DFT results

| formula | case | method | remark | quadrupole coupling C_Q of ¹⁷O [MHz] |
|---|---|---|---|---|
| low-density amorphous structure of InGaZnO4 at 5.24 grams per cubic centimetre | O atom (bonded to 1 In, 1 Ga and 1 Zn; 3.20 Å from the defect) at interstitial H (charge +1; as a hydroxyl; nearest metals Zn at 2.7 Å, Zn at 2.7 Å, Zn at 2.7 Å, Zn at 3.5 Å and In at 3.8 Å) | HSE06 on r²SCAN geometries | such values missed their lab check; a learned potential made the glass | 5.67 |